First-principles data

1. trigonal Ta₃W₄Mo₂ (space group No. 164), (101̄0)-oriented surface, 7.8 Å thick layer: MACE-MPA-0 (machine-learned potential) surface energy per unit area 3.3 J/m^2
2. orthorhombic YRhGe (space group No. 62), (110)-oriented surface, 9.1 Å thick layer: DFT (r2SCAN) (remark: doubtful: the cells may differ in a second way, such as a distortion that only some of them made, so their differences needn't come from the stated change) surface energy per unit area 1.8 J/m^2
3. BaPdIn (space group P-62m), (10-10) surface, 20.1 Å film: optB88-vdW (remark: doubtful: it includes the strain energy of another functional's geometry) surface energy per unit area 0.9 J/m^2
4. tetragonal Mg₄IrCu (space group No. 123), (101)-oriented surface, 9.1 Å thick layer: vdW-DF (remark: doubtful: it includes the strain energy of another functional's geometry) surface energy per unit area 1.2 J/m^2
5. orthorhombic Ca₃InGa (space group No. 63), (001)-oriented surface, 10.5 Å thick layer: r²SCAN+D4 surface energy per unit area 0.7 J/m^2
6. orthorhombic LaO₃ (space group No. 63), (001)-oriented surface, 8.3 Å thick layer: PET-MAD-S 1.6 (machine-learned potential) surface energy per unit area 0.7 J/m^2
7. Y2ScAg (space group P4/mmm), (110) surface, 9.9 Å film: DFT (r2SCAN) surface energy per unit area 1.0 J/m^2
8. monoclinic NiNbO₄ (space group No. 12), (001)-oriented surface, 12.2 Å thick layer: HSE03 (remark: doubtful: it includes the strain energy of another functional's geometry) surface energy per unit area -0.1 J/m^2
9. cubic TiTcCoSn (space group No. 216), (110)-oriented surface, 4.3 Å thick layer: DFT (r2SCAN) (remark: doubtful) surface energy per unit area 1.9 J/m^2
10. hexagonal NaGeSb (space group No. 186), (101̄0)-oriented surface, 10.4 Å thick layer: PET-OMat-S (machine-learned potential) surface energy per unit area 0.6 J/m^2
11. hexagonal ZrO (space group No. 189), (101̄0)-oriented surface, 12.1 Å thick layer: DFT (PBEsol) surface energy per unit area 2.4 J/m^2
12. double perovskite La₂ZnTiO₆, (010)-oriented surface, 5.6 Å thick layer: r²SCAN+rVV10 surface energy per unit area 1.3 J/m^2
13. Na3Ca2BiO6 (space group Fddd), (001) surface, 10.0 Å film: OFR2 (remark: doubtful: it includes the strain energy of another functional's geometry) surface energy per unit area 1.0 J/m^2
14. monoclinic In₂BiO₅ (space group No. 15), (110)-oriented surface, 10.0 Å thick layer: MACE-MPA-0 (machine-learned potential) (remark: doubtful: the cells may differ in a second way, such as a distortion that only some of them made, so their differences needn't come from the stated change) surface energy per unit area 1.0 J/m^2
15. MgYRh (space group Pnma), (010) surface, 8.1 Å film: TM (remark: doubtful: it includes the strain energy of another functional's geometry) surface energy per unit area 1.5 J/m^2
16. hexagonal Fr₃As (space group No. 194), (0001)-oriented surface, 11.3 Å thick layer: DFT (PBEsol) surface energy per unit area 0.1 J/m^2
17. InAl4AsSb4 (space group R3m), (11-20) surface, 8.7 Å film: r²SCAN+D3(BJ)-ATM surface energy per unit area 0.7 J/m^2
18. Mg2Ta2O7 (space group P-1), (010) surface, 10.3 Å film: hybrid DFT (HSE06) surface energy per unit area 0.9 J/m^2
19. trigonal Ga₂Al₂P₃As (space group No. 156), (112̄0)-oriented surface, 7.8 Å thick layer: hybrid DFT (HSE06) surface energy per unit area 0.8 J/m^2
20. triclinic Sc₃AuO₆ (space group No. 2), (100)-oriented surface, 9.6 Å thick layer: r²SCAN+D3(BJ) surface energy per unit area 1.8 J/m^2
21. cubic MgPt₃ (space group No. 221), (111)-oriented surface, 11.3 Å thick layer: SCAN+rVV10 (remark: doubtful: it includes the strain energy of another functional's geometry) surface energy per unit area 2.0 J/m^2
22. LaBiO2Te (space group I4mm), (100) surface, 4.0 Å film: BEEF-vdW (remark: doubtful: it includes the strain energy of another functional's geometry) surface energy per unit area 0.6 J/m^2
23. rhombohedral Fe₄Co₃ (space group No. 166), (0001)-oriented surface, 5.7 Å thick layer: MEAM (force field) surface energy per unit area 2.6 J/m^2
24. orthorhombic Ca₂CdAsSb (space group No. 36), (100)-oriented surface, 8.8 Å thick layer: BLYP (remark: doubtful: it includes the strain energy of another functional's geometry) surface energy per unit area 0.6 J/m^2